Simulation summary

When a neutral W vacancy (next to 6 Se) in Ta2W2SSe7 (space group P3m1) (48-atom cell) is calculated with vdW-DF3-opt2, the density of states within about 0.4 eV of the Fermi level is 0.511 states/eV per atom. We ran HSE on a Ru₂IrSi₃(101) slab (space group P4/mmm, #123) (8.4 Å thick film) and found that its density of states within about 0.2 eV of the Fermi level is 0.303 states/eV per atom. We ran GGA-PBEsol on a CeAgSi₂(001) slab (space group Cmcm, #63) (8.3 Å thick film) and found that its theoretical band gap is 0.00 eV. When a Hg-on-Ga substitution (HgGa) in TiCoPdGa (space group F4̄3m, #216) (site fraction 1/8) is calculated with GGA-PBEsol (remark: doubtful), the lattice constant a is 6.011 Å, the mean distance from the doped site to its 8 nearest neighbours is 2.710 Å and the change in volume per atom is 1.570 %.